Simulation summary

Crystal	Theory	Remark	Segregation energy from its most stable site in bulk Ru (negative if bound) [eV]
B diffusion along the (112̄2)[11̄00] symmetric tilt grain boundary in hcp Ru	PBEsol	the same calculation in r2SCAN missed its lab check	-1.62